DFT results

Task: estimate the r2SCAN meta-GGA result for ordered MgHfSb0.5As0.5 (space group #63) ((001)-plane biaxial strain: +1%).
Answer: calculated band gap 0.00 eV

Task: estimate the OFR2 result for V4Mo3Ir (space group #123).
Answer: calculated band gap 0.00 eV